Simulation summary

According to r2SCAN, against HSE06's band edges, Ga at an interstitial site in Ca5Zr3F22 (P2_12_12) has a donor transition level below the conduction band minimum of 1.50 eV, an acceptor ionisation energy (EA − EV) of 6.70 eV and an ionization energy of the deepest defect level, measured from the nearer band edge of 2.71 eV.
At the r2SCAN level, TiNb (Cmmm) shows a Wulff shape elongation of 1.01, a particle flatness (Wulff model) of 1.024, an area fraction of the dominant facet family in the Wulff shape of 35 %, a surface energy weighted by Wulff facet area fractions of 2.07 J/m2, a formation energy at a particle size of 5 nm of 0.334 eV per atom and a sphericity of the Wulff shape of 0.96.
At the r2SCAN level, Ag8ScAl7O16 (P1) shows an E_f of -2.11 eV per atom.
At the r2SCAN+rVV10 level, Sn2O3 (P2_1/c) shows a theoretical density of 6.35 g/cm^3, an E_compound − E_competing phases of 15 meV atom⁻¹ and an energy of cohesion of 4.79 eV per atom.
According to r2SCAN, the (211) surface of Y3Si2 (P4/mbm) has a WF of 3.27 eV.
According to r2SCAN, Zr6Cu16Al7 (Fm-3m) has a majority-minus-minority spin polarisation of the current of 0.00 %, a lowest intraband plasma frequency over all polarization directions of 2.07 eV, a ħω_p (largest principal component) of 2.07 eV, a ρλ product of 30.6 10⁻¹⁶ Ω m², a resistivity times electron mean free path along the axis where the product is smallest of 30.6 10⁻¹⁶ Ω m² and a ρλ figure of merit along the least favorable axis of 30.6 10⁻¹⁶ Ω m².
According to OFR2, Zr4N5 (C2/m) has a total magnetic moment per atom of 0.00 μ_B/atom.
At the r2SCAN+rVV10 level, the neutral Hg vacancy in ordered Hg0.2Cd0.8Te (R3m) (mercury-rich environment) shows a defect formation energy of 1.53 eV.
At the HSE06 level, Ra8Ga8O19 (C2/m) shows a cell volume per atom of 16.6 Å^3/atom.
At the HSE06 level, Sc(SeO3)Cl (Pnma) shows a calculated band-gap energy of 5.47 eV.
According to r2SCAN+rVV10, the neutral S vacancy in Cu2GeTe2S (Cc) (sulfur-rich environment) has a defect formation energy of 2.19 eV.
According to G₀W₀@r2SCAN (with r2SCAN's spin-orbit coupling added), Hg2CdSeS2 (Cmc2_1) has a minimum vertical band gap from one-shot GW with spin-orbit coupling of 0.63 eV and a calculated energy difference between the lowest direct and fundamental quasiparticle gaps (G₀W₀ including spin–orbit coupling) of 0.00 eV.